{"compound": "SiCl4 adsorbed on Si-terminated PtSi(011) (axes b < a < c)", "method": "r²SCAN+rVV10//rev-vdW-DF2", "remark": "the same calculation in rev-vdW-DF2 missed its lab check", "adsorption energy ΔE_ads (exothermic negative) [eV]": -0.44, "formation energy referenced to gas-phase HCl, SiH4 and H2 [eV]": -3.76}
{"compound": "gas-phase reaction Si(OiPr)4 + NH3 → Si(NH2)(OiPr)3 + iPrOH", "method": "ωB97M(2)//PBE0-D3(BJ)", "remark": "not checked against measurements; the barrier from the reactants' complex may be much higher", "enthalpy of activation at 298 K (one step, relative to separated reactants) [kJ mol⁻¹]": 126.2}
{"compound": "gaseous WI5⁺", "system": "singlet, cation of: tungsten pentaiodide", "method": "ωB97M-V//ωB97X-D3(BJ)", "remark": "a ground state's spin is unsure; the ion may have a lower form", "relative electronic energy of the triplet (singlet = 0) [eV]": 0.00}
{"compound": "molybdenum disilicide", "space_group": "I4/mmm", "system": "free-standing 0.56 nm diameter [100] nanowire, 6-atom Mo2Si4 repeat unit, axial transport at 300 K", "method": "r2SCAN", "remark": "not checked against measurements; partly reconstructed from the ideal cut", "ballistic conductance at E − EF = -0.2 eV [G₀]": 2.56, "ballistic conductance at E − EF = -0.1 eV [G₀]": 1.83, "ballistic conductance at E − EF = +0.1 eV [G₀]": 1.61, "ballistic conductance at E − EF = +0.2 eV [G₀]": 4.11}
{"compound": "Pt(111)/w-Al0.67Sc0.33N(0001)/Pt(111) capacitor in short circuit", "system": "8 cation planes thick, ordered alloy with zigzag chains of the rarer cation, fcc Pt strained to fit the film, abrupt single-domain model, with 1/3 H added for each outermost cation at its top interface, polarized away from the top interface", "method": "RPBE on r²SCAN+rVV10 geometries", "remark": "not checked against measurements; includes any change in the interface's reconstruction", "energy change from the stoichiometric interface (relative to H2 at 0 K, uncorrected) [eV per H added]": -0.41}
{"compound": "H-elimination step cyclo[CCCH2CH2CCHCH2CH]* → cyclo[CCCH2CH2CCCH2CH]* + H* on an Ir(111) slab", "method": "optB88-vdW//rev-vdW-DF2", "remark": "not checked against measurements", "reaction energy E_rxn, non-interacting separate adsorbates [eV]": -0.02}
{"compound": "otherwise H-covered 4H-SiC(000-1) with bilayer steps", "system": "reaction N2(g) → N2* (addition to dangling bonds; one N atom bonds to each site) at an atom of a step's edge and a top atom bonded to it (bare Si and bare C), 2.62 nm² cell", "method": "RPBE//r²SCAN+rVV10", "remark": "r2SCAN+rVV10 missed its lab check on barriers", "transition-state energy relative to the adsorbed state [eV]": 1.29, "apparent activation energy (TS relative to the separated reactants) [eV]": 1.40, "activation energy of the reverse reaction [eV]": 0.10, "energetic span of the reaction path (largest rise from any state to a later one) [eV]": 1.40}
{"compound": "diamond cubic Si", "space_group": "Fd-3m", "system": "Pt on Si's site next to interstitial O, charge +1, spin 1/2, about Cs symmetry, nucleus: Pt with 4 Si at 2.33 to 2.37 Å, part of the defect and with the most spin", "method": "r²SCAN on HSE06 geometries", "remark": "transition-metal guests' couplings missed their lab check; probably depends on the cell's size; the orbital term is left out, and may be large; in a test radical the isotropic part was over 25% off the all-electron value", "anisotropic ¹⁹⁵Pt hyperfine coupling constant b (A∥ = a + 2b) [MHz]": 168}